According to DD-RSH-CAM, the iron interstitial in gamma-indium monoselenide (space group R3m) (remark: a lower state may be missing; this method missed its lab check) has a most positive stable charge state of 2 e and a lowest stable charge state of 0.00 e. At the HSE level, gold incorporated on the dysprosium sublattice in cubic dysprosia (at the 24d position, 6 × O at ⟨d⟩ = 2.28 Å) (remark: the carriers may be the host's own; a charge may not be stable; a further charge may be stable) shows a most positive stable charge state of 2 e.